r2SCAN+rVV10 predicts that the reaction O-H* + HfCl4 → O-HfCl3* + HCl on amorphous SiO2 with 4.1 OH per 100 Å² of surface (supercell area of 1.45 nm²) (remark: one patch of a glass that a learned potential made; the slab has a lower form) has a product-state length of the newly formed Hf–O bond of 1.97 angstrom. transition-state theory on rev-vdW-DF2//r2SCAN+rVV10 gives bis(ethylcyclopentadienyl)ruthenium adsorbed on amorphous InGaZnO4 with 6.9 OH per nm² (1.16 nm² cell, gas at 10 Pa) (remark: not checked against measurements; crowded by its periodic images; one patch of a glass that a learned potential made; the slab has a lower form) a log10 θ_mol,eq (fractional, non-reactive) at 250 °C of -4.5. transition-state theory on rev-vdW-DF2//r2SCAN+rVV10 gives the reaction Hf(NMe2)4 → HfC8H24N4(H)* (in which the surface's O-H bond parts, with what it took from the surface in brackets; Hf(NMe2)4 = tetrakis(dimethylamido)hafnium) at a full inhibitor layer of bis(dimethylamino)dimethylsilane (bound by SiMe2(NMe2)2 + H* → SiC4H12N* + C2H7N; 1.7 per nm²) on amorphous HfO2 with 6.7 OH per 100 Å² of surface (1.19 nm² supercell, gas pressure 10 Pa) (remark: not checked against measurements; one patch of a glass that a learned potential made; with estimated vibrations) a log10 of the first-order rate constant for reaction of the adsorbed species, in s⁻¹, at 250 °C of 3.4. rev-vdW-DF2 gives the reaction Al(N(CH3)2)(CH3)* → Al(N(CH3)2)* + CH3* on Mo(110) (remark: this method missed its lab check) an ETS − EIS, with the adsorbed reactant as initial state of 0.54 eV. transition-state theory on optB88-vdW//r2SCAN+rVV10 gives the reaction Hf(NMe2)4 → C8H23HfN4* + H* (by C-H scission; Hf(NMe2)4 = tetrakis(dimethylamido)hafnium) at a full inhibitor layer of 1-hexyne (bound by BuCCH → C6H9* + ½ H2; 6.3 per nm²) on clean Ru(0001) (1.57 nm² supercell, gas pressure 10 Pa) (remark: not checked against measurements; a surface atom is drawn up, over an unknown barrier; from a constrained structure, not a true saddle; with estimated vibrations) an activation energy for reaction out of the adsorbed state from the Arrhenius equation at 250 °C of 6.14 eV, a log10 of the first-order rate constant for reaction of the adsorbed species, in s⁻¹, at 250 °C of -50.5 and a log10 of the reactive sticking coefficient at 250 °C of -62.8. r2SCAN ΔSCF on r2SCAN+rVV10 geometries gives an O atom (in H2O, which has no bond to the surface; bonded to 2 H) of reacted H2O2 (split into H2O (with no bond to the surface) and O (on Si)) on Si(111), with one CH3 on each top Si atom (coverage 0.87 per nm²) (remark: not checked against measurements; other products may be lower; less sure, as electrons probably drifted into a level that the hole pulls down) an O 1s binding energy shift relative to the O atom bonded to H and O in gas-phase H2O2 of -2.89 eV and a final-state (screening) part of the O 1s shift (relative to O bonded to H and O in gaseous H2O2) of -1.12 eV.